Simulation summary

We ran GGA-PBEsol on Ti₂AlSb₃ (P4̄m2, No. 115) and found that its heat of formation is -0.44 eV atom⁻¹.
We ran TASK on Au₂TiF₆ (P3̄1m, No. 162) and found that its average electron effective mass is 0.89 m_e.
When BaSiP₂O₈ (C2/m, No. 12) (at 1.5 GPa) is calculated with r²SCAN, the distance from barium to the furthest atom in its first coordination sphere is 2.955 Å and the (V − V0)/V0 is -1.844 %.
When Zr₂PtSi₂ (P4/mbm, No. 127) is calculated with WC, the mean density of states in a window of roughly ±0.2 eV centred on EF is 0.482 states/eV per atom.